Simulation summary

MoWO6 [Cmm2] was studied in r²SCAN+rVV10 (remark: doubtful: the cell and its end members may not have kept one structure), where its enthalpy of mixing ΔH_mix from the P-421m end members WO3 and MoO3 equals 4.132 meV per atom.
Mo3WO12 [Cm] was studied in PET-MAD-S 1.6 (machine-learned potential) (remark: doubtful: the cell and its end members may not have kept one structure), where its enthalpy of mixing ΔH_mix from the P-421m end members WO3 and MoO3 equals 3.387 meV per atom.